Calculated properties

Zn2AlCr3S8 (R-3m)
functional: r2SCAN
electron mass m* in the basal (ab) plane: 0.65 m_e
conduction-band effective mass along c: 1.4 m_e

Ca₂LaGe₄ (Immm)
functional: r2SCAN
per-atom electron population of the occupied Ge(4p) states: 3.1
barycentre of the filled part of the Ge 4p band referenced to the Fermi energy: -2.97 eV

Y₂NiPt₃Al₄ (P4̄m2)
functional: r2SCAN
Ni-site μ_spin magnitude (incl. SOC): 0.40 Bohr magnetons

La₂CuN₂ (I4/mmm)
functional: r2SCAN
remark: metallic, and in good metals electrons carry most of the heat
κ_el at 300 K from the Wiedemann–Franz relation: 33 W/(m K)
Pugh's ratio B/G: 1.84
v_l: 5.21 km s⁻¹
shear wave velocity: 2.92 km s⁻¹
v_m: 3.25 km s⁻¹
T_Debye: 374 K
minimal lattice thermal conductivity (k_min): 0.92 W/(m K)